DFT results

Task: estimate the PBEsol on r2SCAN geometries result for 1/3[1-100](0001) slip in carborundum [P63mc] (6H polytype, glide set, 3% compressive strain normal to the plane, work against the constant normal stress included) (remark: not checked against measurements).
Answer: γ_us (normal relaxation only) 3216 mJ/m² and γ-surface energy at the full slip vector, atoms relaxed only perpendicular to the slip plane 3.4 mJ/m²

Task: estimate the LDA on r2SCAN geometries result for 1/6[11-2](111) slip in gold [Fm-3m] (3% tensile strain normal to the plane, including the work done against the constant normal stress) (remark: not checked against measurements).
Answer: γ_us (normal relaxation only) 53.8 mJ/m² and γ-surface energy at the full slip vector, atoms relaxed only perpendicular to the slip plane 14.4 mJ/m²

Q: What does LDA on r2SCAN geometries give for 1/6[11-2](111) slip in gallium monophosphide [F-43m] (glide set, 3% normal extension of the slip plane, enthalpy-type fault energy at the fixed normal stress this strain produces) (remark: not checked against measurements)?
A: The γ_us (normal relaxation only) is 1356 mJ/m² and the γ-surface energy at the full slip vector, atoms relaxed only perpendicular to the slip plane is 27.6 mJ/m².

Q: What does HSE06 on r2SCAN geometries give for 1/6[11-2](111) slip in carbon [Fd-3m] (glide set, n = 10×10²⁰ cm⁻³) (remark: not checked against measurements)?
A: The γ_us (normal relaxation only) is 5451 mJ/m² and the γ-surface energy at the full slip vector, atoms relaxed only perpendicular to the slip plane is 357 mJ/m².

Task: estimate the LDA on r2SCAN geometries result for 1/6[11-2](111) slip in Ir3Ta [Pm-3m] (slip between atomic layers separated by 2.25 Å) (remark: not checked against measurements).
Answer: γ_us (normal relaxation only) 998 mJ/m² and γ-surface energy at the full slip vector, atoms relaxed only perpendicular to the slip plane 920 mJ/m²

Task: estimate the DFT (r2SCAN) result for 1/2[1-10](111) slip in columbium carbide [Fm-3m] (remark: not checked against measurements).
Answer: γ_us (normal relaxation only) 2500 mJ/m², normalized displacement at the GSFE curve maximum, with atoms relaxed only normal to the fault plane 0.5 and peak restoring shear stress from the GSFE curve, normal-only relaxation 31.74 GPa

Task: estimate the HSE06 on r2SCAN geometries result for 1/6[11-2](111) slip in aluminium antimonide [F-43m] (glide-set slip) (remark: not checked against measurements).
Answer: γ_us (normal relaxation only) 1143 mJ/m² and γ-surface energy at the full slip vector, atoms relaxed only perpendicular to the slip plane 29.0 mJ/m²

Q: What does PBEsol on r2SCAN geometries give for 1/3[-12-10](10-10) slip in aluminium nitride [P63mc] (interlayer gap 1.82 Å at the cut, pre-stretched by 3% along the slip-plane normal, stress held constant and its work counted) (remark: not checked against measurements)?
A: The γ_us (normal relaxation only) is 2260 mJ/m².

Task: estimate the HSE06 on r2SCAN geometries result for 1/2[1-10](110) slip in scandium(III) nitride [Fm-3m] (remark: not checked against measurements).
Answer: γ_us (normal relaxation only) 1570 mJ/m²

Q: What does LDA on r2SCAN geometries give for 1/2[1-10](111) slip in gallium(III) antimonide [F-43m] (on the shuffle plane, electron density n_e = 10×10²⁰ /cm³ (free carriers)) (remark: not checked against measurements)?
A: The γ_us (normal relaxation only) is 673 mJ/m².

Q: What does HSE06 on r2SCAN geometries give for 1/2[1-10](111) slip in germanium [Fd-3m] (shuffle plane, 2% in-plane biaxial tension) (remark: not checked against measurements)?
A: The unstable SFE with both in-plane and out-of-plane relaxation is 1568 mJ/m².

Q: What does PBEsol on r2SCAN geometries give for [100](001) slip in tin(IV) oxide [P42/mnm] (slip between atomic layers separated by 1.60 Å) (remark: not checked against measurements)?
A: The γ_us (normal relaxation only) is 4202 mJ/m².

Q: What does LDA on r2SCAN geometries give for slip by 1/6[11-2] on (111) in ZnS [F-43m] (in the glide set, with 2×10²⁰ free holes per cm³) (remark: not checked against measurements)?
A: The γ_us (normal relaxation only) is 858 mJ/m² and the γ-surface energy at the full slip vector, atoms relaxed only perpendicular to the slip plane is 16.5 mJ/m².

Q: What does LDA on r2SCAN geometries give for slip by 1/6[11-2] on (111) in Si [Fd-3m] (in the glide set, beside an intrinsic fault, as in twinning) (remark: not checked against measurements)?
A: The unstable SFE with respect to the perfect crystal, out-of-plane relaxation only is 1794 mJ/m² and the generalized stacking fault energy (GSFE) at the end of the slip path, referenced to the perfect crystal, relaxed only normal to the fault plane is 20.6 mJ/m².

Q: What does DFT (r2SCAN) give for slip by [010] on (001) in TaAl3 [I4/mmm] (between atomic planes 2.13 Å apart) (remark: not checked against measurements)?
A: The γ_us (normal relaxation only) is 2654 mJ/m², the normalized displacement at the GSFE curve maximum, with atoms relaxed only normal to the fault plane is 0.5 and the peak restoring shear stress from the GSFE curve, normal-only relaxation is 21.90 GPa.

Q: What does DFT (r2SCAN) give for 1/2[1-10](110) slip in gallium monoarsenide [F-43m] (remark: not checked against measurements)?
A: The γ_us (normal relaxation only) is 1608 mJ/m², the normalized displacement at the GSFE curve maximum, with atoms relaxed only normal to the fault plane is 0.5 and the peak restoring shear stress from the GSFE curve, normal-only relaxation is 13.61 GPa.

Task: estimate the LDA on r2SCAN geometries result for [100](001) slip in nickel disilicide [Fm-3m] (interplanar spacing at the slip plane 1.31 Å, 2% biaxial tensile strain in the slip plane) (remark: not checked against measurements).
Answer: γ_us (normal relaxation only) 1544 mJ/m²

Q: What does PBEsol on r2SCAN geometries give for 1/3[-12-10](10-10) slip in hafnium metal [P63/mmc] (3% tensile strain normal to the plane, including the work done against the constant normal stress) (remark: not checked against measurements)?
A: The γ_us (normal relaxation only) is 253 mJ/m².

Task: estimate the LDA on r2SCAN geometries result for 1/2[1-10](111) slip in cadmium(II) telluride [F-43m] (shuffle-type slip, interplanar direction compressed by 3%, energy counted with the work against the fixed normal stress) (remark: not checked against measurements).
Answer: unstable SFE with both in-plane and out-of-plane relaxation 342 mJ/m²

Task: estimate the RPBE on r2SCAN geometries result for slip by [001] on (110) in CuPd [Pm-3m] (remark: not checked against measurements; the true top may lie between two points).
Answer: unstable SFE with both in-plane and out-of-plane relaxation 375 mJ/m²

Task: estimate the HSE06 on r2SCAN geometries result for slip by 1/2[1-10] on (110) in BAs [F-43m] (remark: not checked against measurements).
Answer: γ_us (normal relaxation only) 4138 mJ/m²

Task: estimate the LDA on r2SCAN geometries result for slip by 1/2[1-11] on (110) in CuBe [Pm-3m] (remark: not checked against measurements).
Answer: γ_us (normal relaxation only) 782 mJ/m² and γ-surface energy at the full slip vector, atoms relaxed only perpendicular to the slip plane 348 mJ/m²

Task: estimate the LDA on r2SCAN geometries result for 1/3[-12-10](10-10) slip in indium monoarsenide [P63mc] (slip between atomic layers separated by 2.49 Å) (remark: not checked against measurements).
Answer: unstable SFE with both in-plane and out-of-plane relaxation 760 mJ/m²

Task: estimate the LDA on r2SCAN geometries result for 1/2[1-10](111) slip in Cu3Au [Pm-3m] (interplanar spacing at the slip plane 2.12 Å, 2% biaxial tensile strain in the slip plane) (remark: not checked against measurements).
Answer: unstable SFE with both in-plane and out-of-plane relaxation 361 mJ/m²

Task: estimate the RPBE on r2SCAN geometries result for 1/6[11-2](111) slip in iridium [Fm-3m] (compressed by 3% perpendicular to the plane, with the work term for that constant stress included) (remark: not checked against measurements).
Answer: γ_us (normal relaxation only) 801 mJ/m² and γ-surface energy at the full slip vector, atoms relaxed only perpendicular to the slip plane 352 mJ/m²

Q: What does RPBE on r2SCAN geometries give for [100](011) slip in tungsten silicide [I4/mmm] (slip between atomic layers separated by 0.98 Å) (remark: not checked against measurements)?
A: The γ_us (normal relaxation only) is 1922 mJ/m².

Task: estimate the LDA on r2SCAN geometries result for 1/2[110](001) slip in zinc monoselenide [F-43m] (slip between atomic layers separated by 1.42 Å) (remark: not checked against measurements).
Answer: γ_us (normal relaxation only) 1712 mJ/m²

Q: What does RPBE on r2SCAN geometries give for 1/2[110](001) slip in platinum [Fm-3m] (remark: not checked against measurements)?
A: The γ_us (normal relaxation only) is 474 mJ/m².

Task: estimate the DFT (r2SCAN) result for slip by 1/3[1-100] on (0001) in ZnO [P63mc] (in the glide set, with 10×10²⁰ free electrons per cm³) (remark: not checked against measurements).
Answer: γ_us (normal relaxation only) 1004 mJ/m², normalized displacement at the GSFE curve maximum, with atoms relaxed only normal to the fault plane 0.5, peak restoring shear stress from the GSFE curve, normal-only relaxation 17.68 GPa and γ-surface energy at the full slip vector, atoms relaxed only perpendicular to the slip plane 58.2 mJ/m²

Task: estimate the PBEsol on r2SCAN geometries result for slip by 1/6[11-2] on (111) in BN [F-43m] (in the glide set, with 2×10²⁰ free holes per cm³) (remark: not checked against measurements).
Answer: γ_us (normal relaxation only) 3469 mJ/m² and γ-surface energy at the full slip vector, atoms relaxed only perpendicular to the slip plane 176 mJ/m²